Within DFT-r2SCAN, S bound to a monovacancy in platinum in Fm$\bar{3}$m (nearest neighbors of S: 8 Pt) (remark: run without spin, though r2SCAN would give the crystal moments) is found to have a shortest S-Pt interatomic distance of 2.34 Å and a d(S–V_Pt) with the vacancy at the nearest ideal Pt site of 0.77 Å.